Simulation summary

Within ωB97M-V//ωB97X-D3(BJ), the Ga(CF3)2⁺ + CF3 + 2e⁻ channel in electron ionization of gas-phase Ga(CF3)3 (remark: not checked against measurements) is found to have a thermochemical threshold energy at 0 K of 10.96 eV.
An O atom (bonded to 2 In, 1 Ga and 1 Zn; 3.93 Å from the defect) at an O vacancy (charge 0; the missing O was bonded to 1 In and 2 Ga; nearest metals Ga at 1.6 Å, Ga at 1.8 Å, In at 2.3 Å, Zn at 2.9 Å and Zn at 3.0 Å) in amorphous InGaZnO4 was studied in LAK on r2SCAN geometries (remark: such values missed their lab check; a learned potential made the glass), where its quadrupole coupling C_Q of ¹⁷O equals 4.33 MHz.
Within r2SCAN on r2SCAN+rVV10 geometries, a surface Al atom (bonded to 3 O, and to Cl of the adsorbate; 0.5 Å above the adsorbate-free surface's top heavy atom) beside reacted SiCl4 (split into Cl3Si (on Al and O) and Cl (on Al)) on clean (0001) face of Al2O3 in the alpha phase (surface coverage 0.73 nm⁻²) (remark: other products may be lower) is found to have a Bader charge of Al (ground state) of 2.47 e and a Bader charge of Al (with the core hole, counting its charge) of 2.89 e.
S on C's site at the coherent twin boundary on (111) in C (Fd-3m) (charge 0) was studied in r²SCAN, where its Bader charge of S (on the site nearest the fault plane) equals 0.57 e, its distance from S to its nearest atom (on the site nearest the fault plane) equals 1.657 Å, its Bader charge of S (far from the fault) equals 0.65 e, its distance from S to its nearest atom (far from the fault) equals 1.721 Å and its relaxation volume (far from the fault) equals 8.5 Å³.
An In atom (neighbours O at 2.13, 2.17, 2.17, 2.18, 2.21 and 2.31 Å; nearest metal Zn at 3.01 Å; 3.83 Å from the defect) at interstitial H (charge 0; as H on metal; nearest metals Zn at 1.7 Å, Zn at 2.0 Å, Ga at 2.6 Å, Ga at 3.3 Å and In at 3.3 Å) in amorphous In-Ga-Zn oxide (In:Ga:Zn = 1:1:2) was studied in LAK on r2SCAN geometries (remark: a learned potential made the glass; the structure isn't a minimum in HSE06; the isotropic part lacks core polarization; this form is never the stable one in HSE06), where its isotropic ¹¹⁵In hyperfine coupling equals -94.4 MHz, its principal ¹¹⁵In hyperfine value (smallest in size) equals -93.7 MHz, its principal ¹¹⁵In hyperfine value (middle in size) equals -94.0 MHz and its principal ¹¹⁵In hyperfine value (largest in size) equals -95.6 MHz.
Within r2SCAN+rVV10//rev-vdW-DF2, SiClI2 adsorbed on Ru/Si-terminated CsCl-type RuSi(110) (remark: the same calculation in rev-vdW-DF2 missed its lab check) is found to have a formation energy (against HCl(g), SiH4(g), HI(g) and H2(g)) of -4.58 eV.
The reaction O-H* + Hf(NMe2)4 → O-Hf(NMe2)3* + HNMe2 (Hf(NMe2)4 = tetrakis(dimethylamido)hafnium) at a full inhibitor layer of chlorotrimethylsilane (bound by SiMe3Cl + H* → SiC3H9* + HCl; 2.5 per nm²) on amorphous HfO2 with 6.7 OH per nm² (1.19 nm² cell) was studied in HSE06-D3(BJ)//r2SCAN+rVV10 (remark: not checked against measurements; a surface atom is drawn up, over an unknown barrier; one patch of a glass that a learned potential made), where its reaction energy (from the separated reactants to the adsorbed products) equals -0.60 eV and its reaction energy (from the separated reactants to the separated products) equals -0.21 eV.
One CH4 molecule in amorphous-phase SiO2 was studied in transition-state theory on r2SCAN+rVV10 (remark: not checked against measurements; a learned potential made the glass; uncertain by an order of magnitude or more; a real film may be far more permeable), where its log10 of the permeability in mol/(m s Pa) (dilute gas, 25 °C, median over 5 cells) equals -41.5, its log10 of the permeability in mol/(m s Pa) (dilute gas, 200 °C, median over 5 cells) equals -31.8, its log10 of the permeability in mol/(m s Pa) (dilute gas, 400 °C, median over 5 cells) equals -26.8 and its log10 of the permeability in mol/(m s Pa) (dilute gas, 900 °C, median over 5 cells) equals -21.6.
Within PBEsol, Ni (nickel) (Fm-3m, no. 225) (under (001)[100] shear, all other stress components relaxed) is found to have a shortest Ni-Ni distance (among the unstrained crystal's neighbours, at the highest stress) of 2.37 Å and a longest Ni-Ni distance (among the unstrained crystal's neighbours, at the highest stress) of 2.67 Å.
the Σ9 (771)/(-5-57)[1-10] asymmetric tilt grain boundary in fcc Rh was studied in r²SCAN, where its shortest Rh-Rh distance equals 2.37 Å.
the gas-phase protolysis NbCl5 + HI → NbCl4I + HCl was studied in PBE0-D3(BJ)//ωB97X-D3(BJ) (remark: the same calculation in ωB97M-V missed its lab check on transition metals' reaction enthalpies), where its reaction enthalpy at 298 K equals 3.5 kJ/mol.
the reaction MoO2Br2* → MoOBr2* + O* on Mo/N-terminated β-Mo2N(001) was studied in optB88-vdW//rev-vdW-DF2 (remark: the same calculation in rev-vdW-DF2 missed its lab check; it probably has a faster way to split; further bonds break past the saddle), where its activation barrier from the adsorbed reactant equals 1.59 eV and its energy of the transition state relative to the gas-phase reactant equals -3.94 eV.